Simulation summary

Compound & System & Theory & Remark & Result \\
\hline
adsorbate-free Cu(111) surface & ordered monolayer of the phosphonic acid C11H25O3P (R-PO(OH)2 → RPO3H* + ½ H2, R = undecyl), 3.64 molecules per nm², 1 per cell & BEEF-vdW on rev-vdW-DF2 geometries & this kind of calculation missed its lab check; such changes were mostly too negative & change in work function after coating (Δφ) -0.86 eV \\
adsorbate-free Mo(110) surface & ordered monolayer of the carboxylic acid C13H26O2 (R-COOH → RCOO* + ½ H2, R = dodecyl), 4.09 molecules per nm², 2 per cell & r2SCAN+rVV10 on rev-vdW-DF2 geometries & this kind of calculation missed its lab check; such changes were mostly too negative; a carboxylate has bent over, and binds through its carbon too & change in work function after coating (Δφ) -0.86 eV \\
bare (-111)-oriented monoclinic HfO2 surface & ordered monolayer of the alcohol C12H26O (R-OH → RO* + H*, R = dodecyl, H* on a surface anion), 2.29 molecules per nm², 1 per cell & r2SCAN+rVV10 on rev-vdW-DF2 geometries & this kind of calculation missed its lab check; such changes were mostly too negative & work function shift relative to the uncoated surface, from the vacuum potential step in the absence of band bending -0.60 eV \\
Al2O3(0001) (α phase, clean surface) & ordered monolayer of the alcohol C10H5F17O (R-OH → RO* + H*, R = 1H,1H,2H,2H-perfluorodecyl, H* on a surface anion), 2.56 molecules per nm², 1 per cell & optB88-vdW on rev-vdW-DF2 geometries & this kind of calculation missed its lab check; such changes were mostly too negative & work function shift relative to the uncoated surface, from the vacuum potential step in the absence of band bending -0.22 eV \\
bare anatase TiO2(101) & ordered monolayer of the carboxylic acid C11H5F17O2 (R-COOH → RCOO* + H*, R = 1H,1H,2H,2H-perfluorodecyl, H* on a surface anion), 2.58 molecules per nm², 1 per cell & rev-vdW-DF2 & this kind of calculation missed its lab check; such changes were mostly too negative & work function shift relative to the uncoated surface, from the vacuum potential step in the absence of band bending -0.58 eV \\
pristine TiN(100) & ordered monolayer of the amine C6H7N (R-NH2 → RNH2*, R = phenyl), 3.2 molecules per nm², 2 per cell & rev-vdW-DF2 & this kind of calculation missed its lab check; such changes were mostly too negative & change in work function after coating (Δφ) -0.83 eV \\
adsorbate-free W(110) surface & ordered monolayer of the alcohol C18H38O (R-OH → RO* + ½ H2, R = octadecyl), 4.72 molecules per nm², 1 per cell & BEEF-vdW on rev-vdW-DF2 geometries & this kind of calculation missed its lab check; such changes were mostly too negative & change in work function after coating (Δφ) -2.32 eV \\